Computed values

Compound, Space group, Functional, Remark, Formation energy [eV per atom]
hexagonal ScZrSnN, P-6m2, r²SCAN, -, -1.35
triclinic Ba3SrN4Br2, P1, PET-OMat-S (machine-learned potential), -, -1.17
orthorhombic Hg3SeTe2, Imm2, GGA-PBEsol, -, -0.16
rhombohedral Mo2SnN, R3m, r²SCAN, -, 0.02
trigonal TiSi2C3, P3m1, LDA, doubtful: it includes the strain energy of another functional's geometry, -0.12
trigonal SbAl3As4, P3m1, SOGGA, -, -0.10
rhombohedral Sr2AuZn, R3m, r²SCAN, -, -0.50
tetragonal Ag2RhCu, P4mm, PET-OMat-S (machine-learned potential), -, 0.13